Within PET-MAD-S 1.6 (machine-learned potential), TaNbMoP$_{3}$ (Amm2) is found to have a lowest Γ-point phonon frequency excluding acoustic modes (imaginary reported as negative) of 100.1 cm⁻¹.
BaPd2Ge (R-3m) was studied in PET-OMAD-S (machine-learned potential), where its lowest Γ-point phonon frequency excluding acoustic modes (imaginary reported as negative) equals 59.26 cm⁻¹.
CsNaHgF$_{6}$ (P312) was studied in DFT-PBEsol, where its lowest Γ-point phonon frequency excluding acoustic modes (imaginary reported as negative) equals 16.57 cm⁻¹.
Within SevenNet-l3i5+D3(BJ) (machine-learned potential), RbKPtTe2 (Imm2) is found to have a lowest Γ-point phonon frequency excluding acoustic modes (imaginary reported as negative) of 27.73 cm⁻¹.
ZrTi2WN2 (Amm2) was studied in PET-OMAD-S (machine-learned potential), where its lowest Γ-point phonon frequency excluding acoustic modes (imaginary reported as negative) equals 102.3 cm⁻¹.
Sc3RuAl3Sn2 (P-62m) was studied in DFT-PBEsol, where its lowest Γ-point phonon frequency excluding acoustic modes (imaginary reported as negative) equals 115.4 cm⁻¹.
Within DFT-r2SCAN, ZrCo$_{4}$P$_{2}$ (P4$_{2}$/mnm) (remark: doubtful) is found to have a lowest Γ-point phonon frequency excluding acoustic modes (imaginary reported as negative) of 122.8 cm⁻¹.
Within DFT-PBEsol, Ba$_{2}$In$_{6}$Sn (P$\bar{3}$m1) is found to have a lowest Γ-point phonon frequency excluding acoustic modes (imaginary reported as negative) of 42.22 cm⁻¹.
CrMnRuAs (F-43m) was studied in DFT-PBEsol (remark: doubtful), where its lowest Γ-point phonon frequency excluding acoustic modes (imaginary reported as negative) equals 200.2 cm⁻¹.
CoNi$_{2}$B (Cmcm) was studied in DFT-PBEsol, where its lowest Γ-point phonon frequency excluding acoustic modes (imaginary reported as negative) equals 126.8 cm⁻¹.
Within r²SCAN+D3(BJ), CdSbI (P21/m) is found to have a lowest Γ-point phonon frequency excluding acoustic modes (imaginary reported as negative) of 13.02 cm⁻¹.
Within PET-MAD-S 1.6 (machine-learned potential), Ba2SnBi2 (Cmc21) is found to have a lowest Γ-point phonon frequency excluding acoustic modes (imaginary reported as negative) of 29.34 cm⁻¹.
Within DFT-PBEsol, Nb$_{2}$WRuO$_{8}$ (Cmmm) is found to have a lowest Γ-point phonon frequency excluding acoustic modes (imaginary reported as negative) of -231.4 cm⁻¹.
Within MACE-MPA-0 (machine-learned potential), La$_{6}$CO$_{5}$ (C2/m) is found to have a lowest Γ-point phonon frequency excluding acoustic modes (imaginary reported as negative) of 85.52 cm⁻¹.
Within DFT-PBEsol, Hf$_{5}$TaFe$_{4}$ (P4/mmm) is found to have a lowest Γ-point phonon frequency excluding acoustic modes (imaginary reported as negative) of 41.92 cm⁻¹.
Within MACE-MPA-0 (machine-learned potential), PdGeBi (C2/m) is found to have a lowest Γ-point phonon frequency excluding acoustic modes (imaginary reported as negative) of 49.07 cm⁻¹.
Fe$_{3}$Pt$_{4}$Ni$_{2}$ (C2/m) was studied in SevenNet-0 (machine-learned potential), where its lowest Γ-point phonon frequency excluding acoustic modes (imaginary reported as negative) equals 56.96 cm⁻¹.
KNaHg$_{2}$Br$_{6}$ (R$\bar{3}$) was studied in PET-MAD-S 1.6 (machine-learned potential), where its lowest Γ-point phonon frequency excluding acoustic modes (imaginary reported as negative) equals 24.35 cm⁻¹.
Ta$_{2}$SnSe$_{4}$ (Imm2) was studied in SevenNet-l3i5 (machine-learned potential), where its lowest Γ-point phonon frequency excluding acoustic modes (imaginary reported as negative) equals 25.15 cm⁻¹.
Within PET-MAD-S 1.6 (machine-learned potential), Hg$_{2}$ZnTe$_{3}$ (I$\bar{4}$m2) is found to have a lowest Γ-point phonon frequency excluding acoustic modes (imaginary reported as negative) of 22.47 cm⁻¹.
Within DFT-PBEsol, TiNbRu$_{2}$ (P4/mmm) is found to have a lowest Γ-point phonon frequency excluding acoustic modes (imaginary reported as negative) of 56.40 cm⁻¹.
RbLiZnO$_{2}$ (C2/m) was studied in DFT-PBEsol, where its lowest Γ-point phonon frequency excluding acoustic modes (imaginary reported as negative) equals 51.33 cm⁻¹.
Within SevenNet-l3i5 (machine-learned potential), BaPtBi$_{3}$ (Pmn2$_{1}$) is found to have a lowest Γ-point phonon frequency excluding acoustic modes (imaginary reported as negative) of 11.17 cm⁻¹.
Ta$_{4}$Ru$_{5}$Zn (P4/mmm) was studied in DFT-PBEsol, where its lowest Γ-point phonon frequency excluding acoustic modes (imaginary reported as negative) equals 54.32 cm⁻¹.
Pd$_{8}$Cu (I4/mmm) was studied in EAM (force field), where its lowest Γ-point phonon frequency excluding acoustic modes (imaginary reported as negative) equals 107.3 cm⁻¹.
Within DFT-PBEsol, V3Ru2 (P4/mmm) is found to have a lowest Γ-point phonon frequency excluding acoustic modes (imaginary reported as negative) of 63.18 cm⁻¹.
BaMg2Au (Cmcm) was studied in PET-OMAD-S (machine-learned potential), where its lowest Γ-point phonon frequency excluding acoustic modes (imaginary reported as negative) equals 48.22 cm⁻¹.
Within MACE-MPA-0 (machine-learned potential), V$_{5}$Mo$_{4}$ (I4/mmm) is found to have a lowest Γ-point phonon frequency excluding acoustic modes (imaginary reported as negative) of 134.0 cm⁻¹.
Mg$_{2}$MnCl$_{6}$ (C2/m) was studied in rVV10, where its lowest Γ-point phonon frequency excluding acoustic modes (imaginary reported as negative) equals 61.55 cm⁻¹.
RuRh$_{2}$Pt$_{6}$ (C2/m) was studied in PET-OMAD-S (machine-learned potential), where its lowest Γ-point phonon frequency excluding acoustic modes (imaginary reported as negative) equals 84.68 cm⁻¹.
Pb2Sn2S3Te (P-1) was studied in DFT-PBEsol (remark: doubtful: it relaxed to a cell whose proportions differ from the given one's by over 8%), where its lowest Γ-point phonon frequency excluding acoustic modes (imaginary reported as negative) equals -37.51 cm⁻¹.
Within PET-OMat-S (machine-learned potential), SrAg$_{2}$Al$_{2}$ (P4/nmm) is found to have a lowest Γ-point phonon frequency excluding acoustic modes (imaginary reported as negative) of 51.14 cm⁻¹.